{"compound": "tetragonal GeMg2O4", "space_group": "I41/amd, no. 141", "system": "Ni substitutional on Mg (Ni_Mg), substitution level 1/8", "method": "MS-B86bl", "calculated maximum gap around the Fermi energy [eV]": 2.301, "calculated E_LUMO − E_HOMO [eV]": 2.301, "expt.": "GeMg2O4 (spinel, Fd-3m): optical gap 5.1 eV (film, spectroscopic ellipsometry)"}
{"compound": "tetragonal Ni4P2Yb", "space_group": "P42/mnm, no. 136", "method": "GGA-PBEsol", "N(E) within ~0.4 eV of E_F [states/eV per atom]": 1.768}
{"compound": "monoclinic Li3O4Ru", "space_group": "P2/c, no. 13", "system": "neutral Li vacancy defect (Vac_Li) (site 2 of 3), supercell of 32 atoms", "method": "DD-r2SCANH", "calculated maximum gap around the Fermi energy [eV]": 1.199, "calculated E_LUMO − E_HOMO [eV]": 1.199, "total spin moment m_s of the cell [μB]": 1, "largest local magnetic moment (spin contribution) [μB]": 1.711}
{"compound": "Cs2RbMnO4", "space_group": "Imm2", "system": "(100) surface, 12.5 Å film", "method": "HISS", "total magnetic moment per atom [μ_B/atom]": 0.25}
{"compound": "hexagonal Sb6Ti6Zr (10-11)", "space_group": "P6/mmm, no. 191", "system": "d_slab = 12.9 Å", "method": "vdW-DF2", "remark": "doubtful: it includes the strain energy of another functional's geometry", "E_surf [J m⁻²]": 0.70}
{"compound": "rhombohedral AlGa2O6Sc", "space_group": "R3, no. 146", "method": "GGA-PBEsol", "K_0 [GPa]": 211}
{"compound": "tetragonal CuGdOSe", "space_group": "P4/nmm, no. 129", "method": "HSE", "calculated band-gap energy [eV]": 2.56}
{"compound": "trigonal ordered AlP0.75As0.25 (11-20)", "space_group": "P3m1, no. 156", "system": "d_slab = 9.7 Å", "method": "MS-PBEl", "remark": "doubtful: it includes the strain energy of another functional's geometry", "E_surf [J m⁻²]": 0.79}
{"compound": "triclinic Bi4MgO8", "space_group": "P-1, no. 2", "method": "GGA-PBEsol", "calculated E_LUMO − E_HOMO [eV]": 0.734}
{"compound": "orthorhombic Ba4S2Sb", "space_group": "Cmcm, no. 63", "method": "BEEF-vdW", "remark": "doubtful: it includes the strain energy of another functional's geometry", "formation energy from the elements [eV/atom]": -1.61}
{"compound": "triclinic Co3Fe2NiPd2", "space_group": "P-1, no. 2", "method": "GGA-PBEsol", "V/N [Å^3/atom]": 11.8}
{"compound": "tetragonal Ni3PdRh8Ti4", "space_group": "I4/mmm, no. 139", "method": "PET-OMat-S (machine-learned potential)", "polycrystalline shear modulus in the Voigt-Reuss-Hill approximation [GPa]": 104.7, "aggregate Young's modulus Y (VRH) [GPa]": 269.3, "highest phonon frequency at q = 0 for the cell used in the calculation [cm^-1]": 245.5, "enthalpy of mixing ΔH_mix from the P4/mmm end members TiRh2Ni and TiRh2Pd [meV per atom]": 3.839, "Voigt-Reuss-Hill Poisson ratio ν_VRH": 0.286, "longitudinal acoustic velocity (polycrystalline average) [km/s]": 5.964}
{"compound": "monoclinic ReS6W2", "space_group": "Cm, no. 8", "system": "2D sheet, 2-layer", "method": "r2SCAN+D3(BJ)", "N(E) within ~0.2 eV of E_F [states/eV per atom]": 0.488}
{"compound": "β-N3Na (10-10)", "system": "d_slab = 10.5 Å", "method": "HSE03", "calculated minimum direct energy gap [eV]": 2.408}
{"compound": "trigonal Pt3Se10SnZr", "space_group": "P3m1, no. 156", "system": "Br substitutional on Se (Br_Se) (site 7 of 10), substitution level 1/30", "method": "r2SCAN+D3(BJ)", "substitution energy E_sub [eV]": 0.47}
{"compound": "trigonal PtRu2Sc3", "space_group": "P-3m1, no. 164", "method": "r2SCAN+SOC", "N(E) within ~0.4 eV of E_F [states/eV per atom]": 0.391}